DFT results

WP2 in Cmc21, (010) surface plane, 22.4 Å thick layer | RPBE (remark: doubtful: it includes the strain energy of another functional's geometry) | surface energy 1.2 J/m²
ordered In0.5Al0.5P0.75As0.25 in Cm | r²SCAN | mean distance from Al to its 4 nearest neighbours 2.400 Å